Computed values

AMSET without the carriers' screening of phonons (r2SCAN's bands fitted to HSE06's, with spin-orbit coupling) run on MgCdGe2P4 (space group I-4) finished: electron mobility at n = 10¹⁹ cm⁻³ and 900 K (AMSET) = 39 cm2/V·s